Q: What does optPBE-vdW give for NiCu2 (I4/mmm) (-1.6% uniaxial strain along [110])?
A: The lowest zone-center optical phonon frequency (negative if imaginary) is 144.2 1/cm.

Q: What does PET-OMat-S (machine-learned potential) give for Sr2CdP2 (P3m1)?
A: The lowest zone-center optical phonon frequency (negative if imaginary) is 67.47 1/cm.

Task: estimate the r2SCAN result for the Mn-Co-Cd-In compound MnCo₄Cd₂In (No. 47) (using the MnCo₄Al₂In cell parameters) (remark: doubtful).
Answer: lowest zone-center optical phonon frequency (negative if imaginary) 67.15 1/cm

Task: estimate the HSE06 result for MoNi4 (I4/m) (-1.5% biaxial strain in the (001) plane).
Answer: lowest zone-center optical phonon frequency (negative if imaginary) 186.1 1/cm

Q: What does PET-MAD-S 1.6 (machine-learned potential) give for magnesium mercury telluride (MgHg₃Te₄) (No. 115)?
A: The lowest zone-center optical phonon frequency (negative if imaginary) is 16.12 1/cm.

Q: What does rev-vdW-DF2 give for skippenite (Bi2Se2Te) (R-3m)?
A: The lowest zone-center optical phonon frequency (negative if imaginary) is 41.54 1/cm, the mean κ_lat (T = 300 K) is 1.775 W/m·K, the phonon thermal conductivity κ_ph in the plane normal to c at 300 K is 2.168 W/m·K, the lattice thermal conductivity parallel to c (300 K) is 0.988 W/m·K and the mean κ_lat of the monoisotopic crystal at T = 300 K is 1.784 W/m·K.
Experiment gives it a thermal conductivity of 1.45 W/(m K) (total, n-type), a thermal conductivity of 1.45 W/(m K) (n-type, conductivity 8.3e4 S/m) and a thermal conductivity of 1.45 W/(m K) (n-type).

Task: estimate the PBEsol+U result for wurtzite ZnS (P63mc).
Answer: lowest zone-center optical phonon frequency (negative if imaginary) 74.70 1/cm, ⟨ε_∞⟩ 5.586, static refractive index n(0) averaged over directions 2.364 and optical birefringence (extraordinary minus ordinary) 0.025
Measurements on ZnS (phase not stated) find an electronic permittivity of 5.13 (single crystal, square of refractive index extrapolated to long wavelength, prism refraction). Measurements on ZnS (sphalerite, F-43m) find a refractive index of 2.37 (at 589 nm). Measurements on ZnS (wurtzite, P63mc) find a size of the birefringence of 0.004 (single crystal, at 1400 nm).

Task: estimate the EAM (force field) result for MgAgAl4 (C2/m) (+2.4% biaxial strain in the (001) plane).
Answer: lowest zone-center optical phonon frequency (negative if imaginary) 65.10 1/cm

Q: What does SG4 give for barium calcium selenide (BaCa₃Se₄) (No. 123)?
A: The lowest zone-center optical phonon frequency (negative if imaginary) is 44.44 1/cm, the ⟨ε_∞⟩ is 5.855, the static refractive index n(0) averaged over directions is 2.420 and the optical birefringence (extraordinary minus ordinary) is 0.000.

Task: estimate the GFN1-xTB (tight binding) result for Al₄NPAs₂ (No. 111) ((001)-plane biaxial strain: -1%).
Answer: lowest zone-center optical phonon frequency (negative if imaginary) 70.73 1/cm

Task: estimate the PET-OMAD-S (machine-learned potential) result for indium gallium antimonide (InGa₅Sb₆) (No. 146) ((0001) in-plane biaxial strain of +2%, no out-of-plane cell relaxation).
Answer: lowest zone-center optical phonon frequency (negative if imaginary) 37.94 1/cm

Q: What does r2SCAN give for ReAlGe (P4/nmm)?
A: The lowest zone-center optical phonon frequency (negative if imaginary) is 126.0 1/cm, the mean κ_lat (T = 300 K) is 18.21 W/m·K, the phonon thermal conductivity κ_ph in the plane normal to c at 300 K is 20.60 W/m·K, the lattice thermal conductivity parallel to c (300 K) is 13.44 W/m·K and the mean κ_lat of the monoisotopic crystal at T = 300 K is 18.93 W/m·K.

Q: What does SevenNet-l3i5 (machine-learned potential) give for potassium rubidium erbium iodide (K₂RbErI₆) (No. 146)?
A: The lowest zone-center optical phonon frequency (negative if imaginary) is 21.74 1/cm.

Q: What does MACE-MPA-0 (machine-learned potential) give for the Ta-Nb-Mo compound TaNbMo₃ (No. 160)?
A: The lowest zone-center optical phonon frequency (negative if imaginary) is 159.6 1/cm.

Task: estimate the PBEsol result for GaB2NAs2 (P3m1).
Answer: lowest zone-center optical phonon frequency (negative if imaginary) 104.1 1/cm

Task: estimate the HISS+SOC result for potassium gallium bismuth oxide (K₂GaBiO₄) (No. 10).
Answer: lowest zone-center optical phonon frequency (negative if imaginary) -133.7 1/cm

Task: estimate the PBEsol result for cesium rubidium indium bromide (CsRbIn₂Br₆) (No. 8).
Answer: lowest zone-center optical phonon frequency (negative if imaginary) 24.72 1/cm, ⟨ε_∞⟩ 3.103 and static refractive index n(0) averaged over directions 1.762

Q: What does PBEsol give for LiEuSF (No. 129)?
A: The lowest zone-center optical phonon frequency (negative if imaginary) is 80.66 1/cm.

Q: What does r2SCAN give for InGaPAs (P3m1) (+1.6% biaxial strain in the (10-10) plane, other dimensions held)?
A: The lowest zone-center optical phonon frequency (negative if imaginary) is 35.48 1/cm.

Task: estimate the PET-MAD-S 1.6 (machine-learned potential) result for LuLiSeTe (No. 156).
Answer: lowest zone-center optical phonon frequency (negative if imaginary) 83.17 1/cm, mean κ_lat (T = 300 K) 7.573 W/m·K, phonon thermal conductivity κ_ph in the plane normal to c at 300 K 9.620 W/m·K, lattice thermal conductivity parallel to c (300 K) 3.479 W/m·K and mean κ_lat of the monoisotopic crystal at T = 300 K 7.706 W/m·K

Task: estimate the PET-MAD-S 1.6 (machine-learned potential) result for rubidium iridium sulfide (RbIrS₂) (No. 164).
Answer: lowest zone-center optical phonon frequency (negative if imaginary) 70.03 1/cm

Q: What does PBEsol give for Be4SO3 (Amm2) (-1% biaxial strain in the (001) plane)?
A: The lowest zone-center optical phonon frequency (negative if imaginary) is 133.9 1/cm, the ⟨ε_∞⟩ is 3.969 and the static refractive index n(0) averaged over directions is 1.992.

Task: estimate the r2SCAN result for CaZn3W4O16 (P2).
Answer: lowest zone-center optical phonon frequency (negative if imaginary) 64.79 1/cm, ⟨ε_∞⟩ 4.615 and static refractive index n(0) averaged over directions 2.148

Task: estimate the PBEsol result for the Ti-Pt-Al compound Ti₃Pt₂Al (No. 123).
Answer: lowest zone-center optical phonon frequency (negative if imaginary) 68.70 1/cm